At the PBE0@PBE level, tetragonal LiH2N shows a computed minimum direct energy gap of 5.792 eV. At the HSE06@PBE level, trigonal ordered Cd0.5Zn0.5Te (space group P3m1, no. 156) shows a computed minimum direct energy gap of 1.566 eV.